Computed values

Crystal, System, Method, Si-F distance at the transition state (a bond that the reaction forms) [Å], O-H distance at the transition state (a bond that the reaction forms) [Å], Si-H distance at the transition state (a bond that the reaction forms) [Å], Scissile F–H bond length in the transition structure [Å], Scissile O–H bond length in the transition structure [Å], Scissile Si–Si bond length in the transition-state geometry [Å]
H/Si(100)-(2×1) with H-Si-Si-H dimers, "etch step (*Si)2(*SiH)SiF + HF(g) + H2O(g) → (*Si)(*SiH)SiF2 + *SiH + H2O(g) (HF breaking the Si-Si back bond, with H2O as the proton's relay; doped with P; P in place of a subsurface Si, two bonds from the site), lateral cell size: 1.18 nm²", r2SCAN+rVV10, 1.70, 1.00, 1.94, 1.67, 1.25, 2.38